Simulation summary

| Crystal | Symmetry | Method | Result | measured |
|---|---|---|---|---|
| Ti3CO2 | #70 | r2SCAN | G 133 GPa; modulus of elasticity 334 GPa; Poisson's ratio 0.26; density 5.23 g/cm3; modulus of hydrostatic compression 230 GPa; universal anisotropic index 0.06 | - |
| Sc4C2BiAs | P-6m2 | r2SCAN | elastic tensor component C11 160 GPa; elastic tensor component C12 89.4 GPa; elastic tensor component C13 52.2 GPa; elastic tensor component C33 198 GPa; elastic tensor component C44 54.0 GPa | - |
| MnInCl6 | #5 | r²SCAN+U+rVV10 | average electron effective mass 2.90 m_e | - |
| YbRhIn5 | #123 | r2SCAN | ε1 at 633 nm -7.3; Im(ε) at 633 nm 27 | - |
| Sr2Ir2Zn3Ga | #8 | r2SCAN | ε1 at 633 nm -7.8; Im(ε) at 633 nm 20 | - |
| BaGdCuTeSe2 | #63 | r²SCAN+rVV10 | theoretical smallest valence-to-conduction band separation at the same k-point 1.19 eV; theoretical E_gap with SO coupling 0.96 eV | - |
| Sn(SO4)2 | #14 | r2SCAN | heat of formation -1.45 eV per atom | Sn(SO4)2 (phase not stated): formation enthalpy = -393.4 kcal/mol (single crystal, 298 K) |
| Tm2Mo3Si4 | #14 | r2SCAN | C_abs/V of a small sphere in water (400–700 nm) 12 μm²/μm³; C_abs/V of a small sphere in water (700–1350 nm) 4.9 μm²/μm³ | - |
| YCuAu | P-6m2 | r2SCAN | ε″ (interband, 3 eV) 8.1; ε″ (interband, 5 eV) 3.3 | - |
| BaAgInBi2 | #119 | HSE06 | theoretical E_gap with SO coupling 0.00 eV | - |
| GdSn2 | #63 | r2SCAN | ρ × λ (worst axis) 25.5 ×10⁻¹⁶ Ω m² | - |
| Ni12Pd2Si7 | #174 | r2SCAN | theoretical energy band gap 0.00 eV | - |
| NiRu3As4 | Pm | r2SCAN | C_abs/V of a small sphere in water (400–700 nm) 11 μm²/μm³; C_abs/V of a small sphere in water (700–1350 nm) 4.4 μm²/μm³ | - |
| La4PtAgAu2 | #166 | r2SCAN | ρ × λ (worst axis) 14.8 ×10⁻¹⁶ Ω m² | - |
| Zr3NiIr2Zn2Al | #38 | r2SCAN | dip position in the reflection spectrum 660 nm; R at the reflectance dip 53 % | - |
| C21H19P | P1 | r²SCAN+rVV10 | average electron effective mass 2.80 m_e | - |
| C8H10Cl2N6Zn | #15 | r²SCAN+rVV10 | average electron effective mass 3.80 m_e | - |
| Tl3Cd2NiF9 | #164 | r²SCAN+U | average Bader volume of Tl 26.7 Å^3; average Bader volume of Cd 13.4 Å^3; average Bader volume of Ni 8.6 Å^3; average Bader volume of F 13.5 Å^3 | - |
| CeZnGeH | P3m1 | r2SCAN | average Bader charge of Ce 1.58 e; average Bader charge of Zn 0.12 e; average Bader charge of Ge -1.15 e; average Bader charge of H -0.55 e | - |
| Ta3Fe8Ga | P3m1 | r2SCAN | plasma energy ħω_p 2.29 eV; rms Fermi velocity ⟨v_F²⟩^(1/2) 2.20 ×10⁵ m/s; ρ0 × λ 22.1 ×10⁻¹⁶ Ω m²; ωp,min 2.06 eV; ħω_p (max) 2.40 eV; resistivity–mean free path product along the best axis 20.4 ×10⁻¹⁶ Ω m² | - |
| CuPdTe4 | #10 | r²SCAN+rVV10 | average Bader charge of Cu 0.23 e; average Bader charge of Pd -0.15 e; average Bader charge of Te -0.02 e | - |
| Ag4SBr2 | P21/m | r²SCAN+rVV10 | average Bader charge of Ag 0.40 e; average Bader charge of S -0.69 e; average Bader charge of Br -0.46 e | - |
| Y4Zr2Sn3N3 | #15 | r2SCAN | ρ × λ (worst axis) 60.5 ×10⁻¹⁶ Ω m² | - |
| In2GaCrO6 | R3 | r²SCAN+U | heat of formation -2.06 eV per atom | - |